| Crystal | Symmetry | Functional | Result |
|---|---|---|---|
| Ca2Ga3Si | Cm | DFT (r2SCAN) | average Ca Bader charge 1.33 e; average Ga Bader charge -0.54 e; average Si Bader charge -1.02 e |
| BeSiAsP | I212121 | DFT (r2SCAN) | dE_g/dP -30.0 meV/GPa; calculated band gap volume deformation potential 2.74 eV; calculated change in the smallest direct energy gap per unit volumetric strain 2.53 eV; bulk modulus of elasticity 91.4 GPa |
| Y4P2Te | R-3m | r2SCAN+rVV10 | magnetic moment 0.00 μB per atom |
| RbMnBr2Cl | R-3m | r2SCAN+U+rVV10 | in-plane (ab) hole effective mass 2.2 m_0 |
| Rb2IF5 | P-1 | DFT (r2SCAN) | calculated minimum direct band gap with spin-orbit coupling 3.64 eV |
| AlCr5Se8 | F-43m | DFT (r2SCAN) | dE_g/dP 8.7 meV/GPa; calculated band gap volume deformation potential -0.67 eV; calculated change in the smallest direct energy gap per unit volumetric strain -1.22 eV; logarithmic derivative of the magnetic moment with respect to volume 0.35; bulk modulus of elasticity 77.4 GPa |
| Li4Y3AsS8 | R-3m | r2SCAN shifted to the HSE06 gap | direct-transition absorption onset at α = 1 × 10⁴ cm⁻¹ 3.15 eV; calculated absorption threshold measured from the band-gap energy 0.52 eV; direct-transition absorption onset at α = 10 × 10⁴ cm⁻¹ 3.21 eV; 589 nm absorption coefficient due to k-conserving transitions 0.00 per μm; ideal solar conversion efficiency of a 0.5 micron thick PV cell without phonon-assisted absorption 2.5 % |
| Ti3O3N2 | Cm | DFT (r2SCAN) | atomic volume 11.5 Å^3/atom |